A Ga atom (bonded to 4 O; 2.73 Å from the defect) at an O vacancy (charge +2; the missing O was bonded to 1 In, 1 Ga and 1 Zn; nearest metals Zn at 2.4 Å, In at 2.5 Å, Ga at 2.7 Å, Zn at 3.0 Å and In at 3.2 Å) in InGaZnO₄ in a low-density amorphous state at 5.53 g/cm³ was studied in LAK on r²SCAN geometries (remark: such values missed their lab check; a learned potential made the glass), where its ⁷¹Ga quadrupole coupling C_Q (eQV_zz/h) equals 19.8 MHz.